[r2SCAN meta-GGA] Hf2Ta2V3C7 (R3m), Ti substituting for V (site 3 of 3), 16.7% Ti: D(E) averaged from about 0.4 eV below to about 0.4 eV above E_F = 0.336 states/eV per atom
[r2SCAN meta-GGA] HgP2 (P43212), Te substituting for P (next to 2 P), 1 in 32: calculated width of the largest electronic gap close to E_F = 0.984 eV, calculated gap between the highest occupied and lowest unoccupied levels = 0.000 eV
[HSE06 hybrid DFT] (11-20)-oriented GeSi3C surface (R-3m), 3.6 Å thin film: calculated E_g = 0.0 eV
[r2SCAN meta-GGA] Y4Zr4BiSb3 (Amm2): calculated E_g = 0.0 eV
[BEEF-vdW] Zr5Pb3P (P63/mcm), neutral V_Zr defect (17-fold site), 36-atom supercell, elemental reference states (remark: doubtful: it includes the strain energy of another functional's geometry): formation enthalpy = 2.3 eV
[DFT (PBEsol)] (100)-oriented BaSe2S surface (P-421m), 10.6 Å thin film: calculated E_g = 1.1 eV
[MACE-MPA-0 (machine-learned potential)] La2BiSbTe2 (P-4m2), neutral Bi_La defect, 24-atom supercell, elemental reference states: formation enthalpy = 4.1 eV
[DFT (PBEsol)] RbK4F5, (110) film, approximately 11 Å thick, {321} in cubic notation, with cesium replacing the outermost potassium: electron affinity = 0.9 eV
[PBEsol+DMFT] wurtzite aluminium nitride (P63mc), Cr_Al defect, substituted fraction x = 1/36: largest screened d-shell local moment in the paramagnetic phase = 2.855 μ_B, highest instantaneous on-site magnetic moment of the d electrons = 3.032 μ_B
[DFT (PBEsol)] Ca2MnO4 (Pbam), (010) surface, 13.9 Å film: calculated E_g = 1.1 eV
[N12] (010)-oriented CoPt5 surface (Cmmm), 11.6 Å thin film: workfunction = 5.2 eV
[r2SCAN+rVV10] Pd7Al3 (P-1), Hg_Al defect (10-fold site), substituted fraction x = 1/9: D(E) averaged from about 0.4 eV below to about 0.4 eV above E_F = 0.310 states/eV per atom
[r2SCAN+SOC] Ba2YPdO6 (Fm-3m), Zr_Y defect, substituted fraction x = 1/4: substitution energy = -2.2 eV
[r2SCAN+D3(BJ)] V4Se3S5 (Cm): net spin moment = 0.3 μB per atom
[DFT (PBEsol)] Y5Nb2O12 (C2/m): D(E) averaged from about 0.4 eV below to about 0.4 eV above E_F = 0.076 states/eV per atom
[r2SCAN meta-GGA] (100)-oriented ScZr2Au6 surface (C2/m), 4.3 Å thin film: mean nearest-neighbour distance = 2.687 Å, film thickness (nucleus to nucleus) = 3.447 Å, minimum nearest-neighbour distance = 2.637 Å
[DFT-LDA] Au2Bi3 (P63/mmc), In_Au defect, substituted fraction x = 1/12: D(E) averaged from about 0.4 eV below to about 0.4 eV above E_F = 0.376 states/eV per atom
[HSE06 hybrid DFT] Ti2Pt9Ge (P4/mmm), Ni substituting for Pt (site 1 of 4), 1 in 18: substitution energy = 0.3 eV
[mBEEF] Cr3Si-type Nb3Si: D(E) averaged from about 0.4 eV below to about 0.4 eV above E_F = 1.039 states/eV per atom
[DFT (PBEsol)] MgZr3Rh4 (R-3m): D(E) averaged from about 0.2 eV below to about 0.2 eV above E_F = 0.851 states/eV per atom, elastic tensor component C11 = 217.1 GPa, elastic tensor component C12 = 144.0 GPa, elastic tensor component C13 = 117.2 GPa, elastic tensor component C33 = 251.9 GPa, elastic tensor component C44 = 8.87 GPa
[PET-MAD-S 1.6+D3(BJ) (machine-learned potential)] CaSnS2 (P4/mmm): G_VRH = 31.22 GPa, Young's modulus (Voigt–Reuss–Hill average) = 79.74 GPa, elastic tensor component C11 = 101.7 GPa, elastic tensor component C12 = 55.57 GPa, elastic tensor component C13 = 21.84 GPa, elastic tensor component C33 = 134.6 GPa
[HSE06 hybrid DFT] Cs3KAg2SbAs (Pm): formation energy = -0.4 eV per atom
[HSE06 hybrid DFT] BaSrAg2Sb2Se6 (Pm): conduction-band effective mass = 0.26 m_0
[DFT (PBEsol)] Hf4Co7Ge6 (Im-3m), Sn_Co defect (6-fold site), substituted fraction x = 1/14: D(E) averaged from about 0.4 eV below to about 0.4 eV above E_F = 0.656 states/eV per atom
[DFT (PBEsol)] Cr5Al (P4/mmm) (remark: doubtful): compression modulus = 186 GPa
[HSE12] Sr2SeBr2 (R-3m), sheet, thickness 1 layer: calculated E_g = 4.8 eV
[r2SCAN meta-GGA] Mg3Cd3Zn2Se8 (P-4): calculated width of the largest electronic gap close to E_F = 1.995 eV, calculated gap between the highest occupied and lowest unoccupied levels = 1.995 eV
[DD-RSH-CAM] SrCaI4 (P2/m): calculated width of the largest electronic gap close to E_F = 5.785 eV, calculated gap between the highest occupied and lowest unoccupied levels = 5.785 eV
[r2SCAN meta-GGA] Li2AgMnCl6 (P1), neutral V_Cl defect (site 3 of 6), 30-atom supercell, elemental reference states: formation enthalpy = 1.2 eV
[mBJ] SnPb5O8 (P-1) (remark: doubtful): direction-averaged hole mass m_h (harmonic mean) = 2.194 m_0
[r2SCAN meta-GGA] RuSn2 (I4/mcm), In substituting for Ru, 1 in 8: a-axis length = 6.521 Å, c-axis length = 5.742 Å, mean distance between the dopant and its 10 nearest neighbours = 2.948 Å, relative change in mean atomic volume = 3.640 %
[DFT (PBEsol)] Sc2Rh5ZnB2 (P4/mbm), Se_B defect, substituted fraction x = 1/8: substitution energy = 1.7 eV